Simulation summary

GGA-PBEsol run on orthorhombic GdYSc₂O₆ [Pmn2₁, orthorhombic] finished: formation energy = -3.62 eV per atom
SevenNet-0 (machine-learned potential) run on tetragonal Zr₃Ni₄Bi₂Sb₂ [I4̄2m, tetragonal] finished: formation energy = -0.54 eV per atom
GGA-PBEsol run on tetragonal VW₂Pd₁₂ [I4/m, tetragonal] finished: formation energy = -0.16 eV per atom
GGA-PBEsol run on tetragonal ScTiO [P4/nmm, tetragonal] finished: formation energy = -2.05 eV per atom
SOGGA run on monoclinic La₃Rh₄Ga₂ [C2/m, monoclinic] (remark: doubtful: it includes the strain energy of another functional's geometry) finished: formation energy = -0.70 eV per atom
r2SCAN+rVV10 run on hexagonal Zr₆FeAs₂ [P6̄2m, hexagonal] finished: formation energy = -0.73 eV per atom
PET-OMAD-S (machine-learned potential) run on Ca2Ir4InGe3 [P-4m2] finished: formation energy = -0.54 eV per atom
HSE06 run on tetragonal TaW₅Pt₂ [P4̄m2, tetragonal] (remark: doubtful: it includes the strain energy of another functional's geometry) finished: formation energy = -0.04 eV per atom